{"formula": "OH-covered wurtzite CoO(0001) (5.7 bridging OH/nm²) as a model for the native oxide on Co", "case": "reaction O-H* + HfCl4 → O-HfCl3* + HCl at a full inhibitor layer of butanethiol (bound by BuSH + OH* → C4H9S* + H2O; 5.7 per nm²), less one molecule per cell,, 1.40 nm² cell", "xc": "rev-vdW-DF2//r2SCAN+rVV10", "remark": "not checked against measurements; this method nearly closes the oxide's gap", "reaction energy (from the separated reactants to the separated products) [eV]": 0.17}
{"formula": "reaction Ru(PhEt)(chd)* + O* → Ru(PhEt)* + cyclo[CH(O)CH2CH2CHCHCH]* on Ru(10-15)", "case": "PhEt: ethylbenzene, chd: 1,3-cyclohexadiene", "xc": "RPBE//rev-vdW-DF2", "remark": "this method puts whole depositions too far uphill; a bond is so stretched that an adsorbate may be little more than its pieces", "reaction energy (each species adsorbed separately) [eV]": 0.71}
{"formula": "amorphous TiO₂ with 4.1 OH/nm²", "case": "reaction BuPO3H2 → O2P(OH)Bu* + H* (by O-H scission; BuPO3H2 = butylphosphonic acid), 1.46 nm² cell", "xc": "optB88-vdW//r2SCAN+rVV10", "remark": "not checked against measurements; one patch of a glass that a learned potential made", "reaction energy (from the separated reactants to the adsorbed products) [eV]": -2.36}
{"formula": "dissociation of adsorbed OH into adsorbed H and O on Ir(211)", "xc": "RPBE//rev-vdW-DF2", "remark": "not checked against measurements", "reaction energy (each species adsorbed separately) [eV]": -0.27}
{"formula": "surface reaction SiHCl₃* → SiCl₃* + H* on the Ni-terminated δ-Ni₂Si(100) surface (axes b < a < c)", "xc": "r2SCAN+rVV10//rev-vdW-DF2", "remark": "not checked against measurements", "reaction energy (each species adsorbed separately) [eV]": -0.22}
{"formula": "breakdown of MoO(CH₃)Cl already adsorbed on molybdenum (110) into MoOCl* and CH₃*", "xc": "optB88-vdW//rev-vdW-DF2", "remark": "this method puts whole depositions too far uphill", "reaction energy (each species adsorbed separately) [eV]": -0.66}
{"formula": "reaction cyclo[C(CH3)CH2CH2CHCH]* → MeCpH* + H* on Rh(211)", "case": "MeCpH: 1-methylcyclopentadiene", "xc": "rev-vdW-DF2", "remark": "not checked against measurements", "reaction energy (each species adsorbed separately) [eV]": -0.48}
{"formula": "amorphous SiO₂ with 4.1 OH/nm²", "case": "reaction O-H* + Ta(NMe2)5 → O-Ta(NMe2)4* + HNMe2 (Ta(NMe2)5 = pentakis(dimethylamido)tantalum), 1.45 nm² cell", "xc": "rev-vdW-DF2//r2SCAN+rVV10", "remark": "not checked against measurements; one patch of a glass that a learned potential made; the slab has a lower form", "reaction energy (from the separated reactants to the adsorbed products) [eV]": -1.67, "reaction energy (from the separated reactants to the separated products) [eV]": -1.45, "desorption energy of the gaseous product [eV]": 0.22}